First-principles data

Crystal, Space group, System, Theory, Average Si–N bond length over 4 bonds to the defect Si [Å], Average Be–N bond length over 3 bonds to the defect Be [Å]
wurtzite GaN, P63mc, "Be on Ga's site next to Si on Ga's site, charge 0, Cs symmetry", HSE06 at r2SCAN's lattice, 1.784, 1.796